Simulation summary

## amorphous InGaZnO_x (In/Ga/Zn molar ratio 4/1/1), In atom (bonded to 5 O; to 6 O without the defect; 2.67 Å from the defect) at interstitial H (charge -1; as a hydroxyl; nearest metals In at 2.6 Å, In at 2.7 Å, In at 2.7 Å, In at 2.7 Å and In at 2.7 Å)
DFT-r2SCAN results
remark: not checked against measurements; a learned potential made the glass; the structure isn't a minimum in HSE06; it may ionize in a larger cell; metals trap two of the electrons, and in HSE06 such forms are almost never as stable as charge +1; without the cell's charged background, about 0.2 eV higher per unit of positive charge; with the core hole its sign may differ
In 1s BE shift (initial state only) vs. mean In BE of the defect-free film: 0.34 eV
change in the atom's initial-state In 1s binding energy on introducing the defect: 0.47 eV

## amorphous indium zinc oxide with an atomic In:Zn ratio of 1:3, In atom (neighbours O at 2.09, 2.13, 2.20, 2.21, 2.28 and 2.47 Å; nearest metal Zn at 3.05 Å), no defects, quench #7
DFT-r2SCAN results
remark: not checked against measurements; a learned potential made the glass
In 1s BE shift (initial state only) vs. mean In BE of the defect-free film: 0.10 eV